First-principles data

MgSc$_{2}$Fe (P4/mmm) by RPA@r²SCAN → E$_{form}$ -0.12 eV per atom